Calculated properties

With HSE06, we obtain for monoclinic indium digermanate a calculated least direct gap of 3.82 eV and a calculated band gap with spin-orbit coupling of 3.82 eV. Experiment gives it a band gap of 4.43 eV.
With r2SCAN, we obtain for AlSiCN (space group P3m1, trigonal) (spin-restricted) a formation energy of -0.93 eV per atom.
With r2SCAN, we obtain for Ag3F8 (space group P2_1/c, monoclinic) a formation energy of -1.22 eV per atom.
With r2SCAN, we obtain for TaNbO4 (space group I41/a) a formation energy of -2.84 eV per atom.
With r2SCAN, we obtain for the (110) facet of LaPm2Si4 (space group Immm, orthorhombic) a surface energy of 1.04 J/m².
With QSGW, we obtain for corundum-type Mg4Ta2O9 (space group P-3c1, trigonal) a least direct gap by QSGW of 8.22 eV.
Calculations on HfTeSe (space group P2_1/m, monoclinic) with r²SCAN+D4 yield a volume of 29.2 Å³ per atom.
With r²SCAN+rVV10, we obtain for MgBeSn2P4 (space group I-4, tetragonal) a density of 3.70 g/cm³, an energy above competing phases of 27 meV/atom and a cohesive energy of 3.68 eV/atom.
Calculations on the (10-11) surface of hcp Ag (space group P63/mmc) with r2SCAN yield a surface energy of 0.97 J/m². In experiments on Ag (Fm-3m), the mean surface energy is 1.14 J/m² (crystal-vapor).
Calculations on the (01-3) surface of Fe4Al3 (space group P1) with r2SCAN yield an adsorption energy of whole N2 in r2SCAN of -0.51 eV.
Calculations on C5H3NI2 (space group Fmm2, orthorhombic) with HSE06 yield a calculated least direct gap of 4.39 eV and a calculated band gap with spin-orbit coupling of 3.84 eV.
Calculations on the (20-21) facet of SrCu3Si2 (space group P6/mmm, hexagonal) with r2SCAN yield a work function of 3.05 eV.
With r2SCAN, we obtain for InMo3Se3 (space group P6_3/m, hexagonal) a calculated band gap of 0.00 eV. When it is measured, the band gap is 0 eV (a metal, no gap).
With r2SCAN, we obtain for Nb7Al9 (space group P4/mmm, tetragonal) a net magnetic moment of 0.00 μB per atom.
With r2SCAN, we obtain for Cs2SnF6 (space group P-3m1) a formation energy of -3.02 eV per atom.
Calculations on the (20-21) facet of Nb7Ru6B8 (space group P6/m, hexagonal) with r2SCAN yield a surface energy of 3.07 J/m².
With DD-r²SCANH with spin-orbit coupling, we obtain for alpha-quartz GeO2 (space group P3121) an excess of the least direct gap over the band gap by DD-r2SCANH of 0.05 eV.
Calculations on NaCN2H (space group Pbcm) with PBE0 yield a formation energy of -0.28 eV per atom.
With the study of a defect (r²SCAN+rVV10, against HSE06's band edges), we obtain for a Ru_{W} center in 2H-tungsten(IV) sulfide (space group P6_3/mmc, hexagonal) a defect's formation energy in mid-gap, under the growth that favours it of 2.37 eV.
Calculations on Rh5Pt2 (space group I4/mmm) with r2SCAN yield a volume of 14.2 Å³ per atom.
Calculations on a Sb_{Bi} center in Bi2(SeO3)2(SeO4) (space group C2/c, monoclinic) with the study of a defect (r²SCAN, along one configuration coordinate) yield a width of the defect's emission band at half its height, at 300 K of 0.72 eV and a defect's Huang-Rhys factor of 19.7.
With LDA, we obtain for Zn5TeSe4 (space group I-4, tetragonal) a formation energy of -0.60 eV per atom.
Calculations on a Si_{i} center in n = 3 Ruddlesden–Popper Sr4Ti3O10 with r2SCAN yield a volume that one added Si atom takes up of 27.4 Å³ and a change of the cell's net moment with one Si atom added of 0.77 μB.
With r²SCAN+rVV10, we obtain for Sb4Te5Se (space group Cm, monoclinic) a density of 6.27 g/cm³, an energy above competing phases of 13 meV/atom and a cohesive energy of 2.79 eV/atom.
With r²SCANh, we obtain for Zn12W11MoO48 (space group C2, monoclinic) a formation energy of -2.12 eV per atom.
With HSE06, we obtain for Mn2SiO4 (space group Pnma) a bulk modulus in HSE06 of 126 GPa, a shear modulus in HSE06 of 52 GPa and a Young's modulus in HSE06 of 136 GPa. Experimentally, Mn2SiO4 (Pnma) has a bulk modulus of 128.8 GPa (olivine, single crystal, 298 K, adiabatic, Hill average of single-crystal constants, resonance) and a shear modulus of 54 GPa (olivine, single crystal, 298 K, isotropic average).
With r2SCAN, we obtain for Ca2Al7 (space group R-3m, rhombohedral) a net magnetic moment of 0.00 μB per atom.
With r2SCAN, we obtain for the (331) facet of Heusler Co2TiGe a work function of 3.90 eV.
Calculations on InSb3Se6 (space group P2_1/m, monoclinic) with r2SCAN yield a formation energy of -0.38 eV per atom.
With r²SCAN+U, we obtain for SrCu3Sn4O12 (space group Im-3, cubic) a net magnetic moment of 0.15 μB per atom.
Calculations on MnSbSe4 (space group C2/m, monoclinic) with r²SCAN+rVV10 yield a volume of 23.9 Å³ per atom.
With HSEsol, we obtain for SrMg7Cd8Te8Se8 (space group P1, triclinic) a formation energy of -0.96 eV per atom.